A Ga atom (bonded to 4 O at 1.82 to 1.87 Å) in amorphous InGaZnO4 of low density (5.53 g/cm³) (defect-free, quenched sample 5) was studied in r2SCAN (remark: such values missed their lab check; a learned potential made the glass), where its C_Q(⁷¹Ga) equals 17.9 MHz and its quadrupolar asymmetry parameter ηQ equals 0.78.